Calculations on a 2D sheet of Ge1 I2 La2 (R3̄m) (layer count 1) with r2SCAN+D3(BJ) yield an electron effective mass of 0.31 m₀. With r2SCAN, we obtain for WZ aluminum arsenide (remark: doubtful) an electron effective mass of 0.31 m₀. When AlAs (F-43m) is measured, the electron mass is 0.71 m_e (density-of-states, X minimum).